DFT results

1. aluminum in the core of the Σ = 19 (116)[1-10] symmetric tilt CSL boundary in bcc molybdenum, segregant areal density 1.63 nm^-2: RPBE (remark: the same calculation in r2SCAN missed its lab check) segregation energy at the most stable site, relative to the most stable site in bulk Mo (negative = bound) -0.58 eV